Simulation summary

compound	symmetry	case	theory	result
boron nitride	F4̄3m, No. 216	complex of a Be dopant on a B site and a Mg dopant on a B site, charge -1, spin 1/2, about Cs symmetry, nucleus: N with 3 B at 1.50 to 1.52 Å and 1 Mg at 1.85 Å, 2.96 Å from the atom with the most spin	PBEsol on HSE06 geometries	isotropic ¹⁴N hyperfine coupling a 1.26 MHz; axial ¹⁴N hyperfine coupling b (A∥ = a + 2b) 2.65 MHz; quadrupole coupling eQVzz/h of ¹⁴N -2.77 MHz; net spin on the atom (in its Voronoi cell) 0.044 electrons
wurtzite AlN	P63mc	Sr on Al's site, charge 0, spin 1/2, about Cs symmetry, nucleus: N with 4 Al at 1.85 to 1.90 Å, 2.73 Å from the atom with the most spin, mean of 2 alike	DFT-HSE06	isotropic ¹⁴N hyperfine coupling a 4.13 MHz; axial ¹⁴N hyperfine coupling b (A∥ = a + 2b) 3.10 MHz; quadrupole coupling eQVzz/h of ¹⁴N -0.15 MHz; field-gradient asymmetry η 0.67; net spin on the atom (in its Voronoi cell) 0.052 electrons; net s spin on the atom (in its PAW sphere) 0.002 electrons
wurtzite GaN	P63mc	interstitial W, charge +1, spin 1/2, about Cs symmetry, nucleus: N with 3 Ga at 1.96 to 2.00 Å and 1 W at 2.15 Å, 2.15 Å from the atom with the most spin, mean of 2 alike	DD-PBE0 on HSE06 geometries	isotropic ¹⁴N hyperfine coupling a 3.81 MHz; axial ¹⁴N hyperfine coupling b (A∥ = a + 2b) 3.45 MHz; quadrupole coupling eQVzz/h of ¹⁴N -0.90 MHz; net spin on the atom (in its Voronoi cell) 0.068 electrons
β-silicon nitride	-	Se dopant on a N site, charge +2, spin 1/2, on the N site with 3 Si at a mean 1.73 Å, about C3h symmetry, nucleus: N with 3 Si at 1.78 Å, 2.75 Å from the atom with the most spin, mean of 2 alike	DFT-HSE06	isotropic ¹⁴N hyperfine coupling a 19.9 MHz; axial ¹⁴N hyperfine coupling b (A∥ = a + 2b) 10.1 MHz; quadrupole coupling eQVzz/h of ¹⁴N -0.98 MHz; field-gradient asymmetry η 0.00; net spin on the atom (in its Voronoi cell) 0.185 electrons; net s spin on the atom (in its PAW sphere) 0.009 electrons